Computed values

[r2SCAN] ScMn4Al8 (I4/mmm), (110) facet, 2 Mn termination above 2 Al: work function = 4.33 eV
[r2SCAN] LaP5 (lanthanum pentaphosphide) (P2_1/m), (011) facet, P termination above P, P and P: outer atoms move out from slab middle (P) = -0.02 Å